| crystal | space group | system | theory | result |
|---|---|---|---|---|
| Sn4S3Se5 | Cm | - | HSEsol | calculated minimum direct energy gap 1.340 eV |
| triclinic Ge6STe5 | P1 | biaxial ε∥ = +1%, (001) plane | DFT (PBEsol) | calculated energy gap 0.32 eV |
| AlB2Sb3 | P-6m2 | - | DFT (PBE) | calculated energy gap 0.00 eV |
| PtCu | P4/mmm | at 12 GPa | WC | atomic volume 12.7 Å³ per atom |
| hcp Ag | P6_3/mmc | - | rSCAN | electronic density of states near the Fermi level (within about 0.2 eV) 0.274 states/eV per atom |
| GeSiO4 | Cmmm | +1% uniaxial strain along [100] | rigid-ion Morse (force field) | strain energy per atom 0.926 meV per atom; longitudinal stress in uniaxial tension (+) or compression (−) 3.302 GPa |
| trigonal yttrium aluminum nitride YAlN2 | P3m1 | -2.4% biaxial strain parallel to (0001), zero out-of-plane strain | DFT (PBEsol) | average electron effective mass 0.33 mₑ |
| hexagonal Mn-Fe-Co compound MnFe2Co | P-6m2 | - | MEAM (force field) | bulk modulus B0 177 GPa |